Q: What does PBEsol on r2SCAN+rVV10 geometries give for an unsupported (110) slab of rutile TiO₂ (space group P42/mnm) containing 6 cation layers (2×1 cell with bare faces: 1 Ba substituted for Ti, 1 V_O, 38 Å² cell, dopant layer = 2nd cation layer from the surface) (remark: not checked against measurements)?
A: The solution energy (taking up rock-salt BaO and giving off rutile TiO2) is 0.068 eV per Ba and the E_vac offset change vs. undoped film (dopant-side face − far face) is 0.29 eV.

Task: estimate the LDA on r2SCAN+rVV10 geometries result for an isolated slab with 6 metal-atom layers built from bulk P21/c ZrO₂ in the (001) orientation (2×1 cell with bare faces: 1 Ba substituted for Zr, 1 V_O, 54 Å² cell, dopant layer = 2nd cation layer from the surface) (remark: not checked against measurements; includes a lasting rearrangement of the host).
Answer: E_sol per Ba (rocksalt BaO → monoclinic ZrO₂) 0.316 eV per Ba and E_vac offset change vs. undoped film (dopant-side face − far face) -0.46 eV